Calculated properties

Q: What does PBEsol give for orthorhombic ordered Mg$_{0.8}$Zn$_{0.2}$O (Immm)?
A: The ΔE$_f$ is -2.54 eV per atom.

Task: estimate the PBEsol result for orthorhombic Ta$_3$W$_4$Mo (Pmm2).
Answer: ΔE$_f$ 0.08 eV per atom

Q: What does PBEsol give for tetragonal Ba$_2$Eu$_2$InGa$_3$Al$_4$ (I4mm)?
A: The ΔE$_f$ is -0.42 eV per atom.

Task: estimate the PBEsol result for cubic ZrRhAs (F$\bar{4}$3m).
Answer: ΔE$_f$ -1.04 eV per atom

Q: What does r2SCAN give for orthorhombic Hf$_3$V$_2$In (Cmmm)?
A: The ΔE$_f$ is -0.10 eV per atom.

Q: What does HSE06 give for orthorhombic BaAuZn$_2$Ga (Imm2) (remark: doubtful: it includes the strain energy of another functional's geometry)?
A: The ΔE$_f$ is -0.38 eV per atom.

Q: What does HSE06 give for MgRhCuGa (Pmmm) (remark: doubtful: it relaxed to a cell whose proportions differ from the given one's by over 8%)?
A: The ΔE$_f$ is -0.51 eV per atom.

Task: estimate the HSE06 result for Pb3Mg2S5 (R-3m) (remark: doubtful: it includes the strain energy of another functional's geometry).
Answer: ΔE$_f$ -0.91 eV per atom

Q: What does HSE06 give for monoclinic Sr$_2$SiS$_4$ (P2$_1$/m)?
A: The ΔE$_f$ is -1.73 eV per atom.

Task: estimate the PET-OMat-S (machine-learned potential) result for trigonal Pd$_2$AuSn$_2$ (P3m1).
Answer: ΔE$_f$ -0.39 eV per atom

Q: What does MACE-MPA-0+D3(BJ) (machine-learned potential) give for rhombohedral RbLi2Sb (R-3m)?
A: The ΔE$_f$ is -0.56 eV per atom.

Q: What does PBEsol give for trigonal CsKNaSb (P$\bar{3}$m1)?
A: The ΔE$_f$ is -0.44 eV per atom.

Q: What does PET-OMAD-S (machine-learned potential) give for tetragonal NbCu$_2$Ag (P4/mmm)?
A: The ΔE$_f$ is 0.10 eV per atom.

Task: estimate the rVV10 result for Bi4Se3STe2 (Pm).
Answer: ΔE$_f$ -0.31 eV per atom

Task: estimate the HSE06 result for rhombohedral Nb$_2$Ru$_3$Sn$_2$ (R3m).
Answer: ΔE$_f$ -0.53 eV per atom

Q: What does r2SCAN give for Tl3VSe4 (I-43m)?
A: The ΔE$_f$ is -0.66 eV per atom.

Q: What does r2SCAN+D3(BJ) give for trigonal ordered TaTe$_{0.25}$Se$_{1.75}$ (P3m1)?
A: The ΔE$_f$ is -0.84 eV per atom.

Q: What does RPA@r2SCAN give for cubic Sc$_3$Pb (Pm$\bar{3}$m)?
A: The ΔE$_f$ is -0.30 eV per atom.

Task: estimate the PBEsol result for rhombohedral YHfP$_2$ (R$\bar{3}$m).
Answer: ΔE$_f$ -1.52 eV per atom

Task: estimate the optB88-vdW result for cubic cobalt digermanide (Fm$\bar{3}$m).
Answer: ΔE$_f$ -0.11 eV per atom

Q: What does PBEsol give for In6N2P3As (P3m1)?
A: The ΔE$_f$ is 0.02 eV per atom.

Q: What does rSCAN give for tetragonal LiCd$_2$GaTe$_4$ (I$\bar{4}$2m) (remark: doubtful: it includes the strain energy of another functional's geometry)?
A: The ΔE$_f$ is -0.65 eV per atom.

Task: estimate the AM05 result for orthorhombic Zr$_2$CuP (Amm2).
Answer: ΔE$_f$ -0.91 eV per atom

Q: What does PBEsol+D3(BJ) give for InAlSe2 (Cc) (remark: doubtful: it includes the strain energy of another functional's geometry)?
A: The ΔE$_f$ is -0.51 eV per atom.

Q: What does LDA give for tetragonal MgAg$_2$SiS$_4$ (P$\bar{4}$2m)?
A: The ΔE$_f$ is -0.72 eV per atom.

Q: What does HSE06 give for monoclinic Pb$_3$GeSSe$_3$ (Cm)?
A: The ΔE$_f$ is -0.47 eV per atom.

Q: What does PBEsol give for hexagonal Ti$_6$Al$_2$P (P$\bar{6}$2m)?
A: The ΔE$_f$ is -0.59 eV per atom.

Q: What does r2SCAN+SOC give for monoclinic IrPtAl$_4$ (C2/m)?
A: The ΔE$_f$ is -0.76 eV per atom.

Task: estimate the PBEsol result for rhombohedral Rb$_2$InBiCl$_6$ (R3).
Answer: ΔE$_f$ -1.42 eV per atom

Q: What does r2SCAN give for cubic ScMnNiPt (F$\bar{4}$3m)?
A: The ΔE$_f$ is -0.70 eV per atom.

Task: estimate the r2SCAN-L result for monoclinic La$_6$As$_2$Se$_3$S (C2) (remark: doubtful: it includes the strain energy of another functional's geometry).
Answer: ΔE$_f$ -2.10 eV per atom

Task: estimate the r2SCAN result for orthorhombic Hg$_5$SSe$_3$Te (Imm2).
Answer: ΔE$_f$ -0.23 eV per atom